formula & space group & case & theory & remark & result \\
\hline
(101) surface of α-cristobalite SiO$_2$ with 4.9 Q³ silanols/nm² & - & band of the Zr-O stretch of OH bonded to Zr (mixed with the bend of OH bonded to Zr; 2 modes per cell) at the reacting site before the step Zr-O-H* + HfCl4 → Zr-O-HfCl3* + HCl (earlier: ZrCl4 binds at O-H and loses Cl as HCl, then H2O replaces the grafted group's Cl with OH, releasing HCl (three times)), simulation cell of 1.6 nm² & rev-vdW-DF2 & not checked against measurements; less sure, as it couples to atoms that were held & IR intensity per cell from the dynamic dipole normal to the surface 4.5 km/mol \\
β-Ga$_2$O$_3$ & #12 & beryllium substituting for gallium, charge +1, spin 1, on the Ga site with 4 O at a mean 1.84 Å, about C1 symmetry, nucleus: O with 1 Be at 1.79 Å and 2 Ga at 2.15 to 2.18 Å, with the most spin & HSE06 & a lower, rearranged state exists & oxygen-17 hyperfine interaction tensor eigenvalue closest to zero 35.6 MHz; ¹⁷O A-tensor eigenvalue of intermediate magnitude 40.3 MHz; ¹⁷O A-tensor eigenvalue of largest magnitude -160 MHz; core-polarization contribution to the ¹⁷O isotropic hyperfine coupling constant 58.4 MHz \\